DFT results

Crystal; Case; Functional; Remark; Binding energy Eb of the rhodium 3d5/2 level with respect to the Fermi energy after calibration to one experimental line [eV]; Rh 3d5/2 chemical shift referenced to the substrate's own Rh 3d5/2 line [eV]
bare Rh(111); "surface Rh atom (bonded to 9 Rh, and to Cl and Nb of the adsorbate; 0.2 Å above the adsorbate-free surface's top heavy atom; one of 2 alike) beside intact adsorbed NbCl5, coverage 1.01 per nm²"; PBEsol ΔSCF on r²SCAN+rVV10 geometries; "its lab check passed, but had no case like this; at best metastable, as a reacted form is lower"; 307.01; -0.21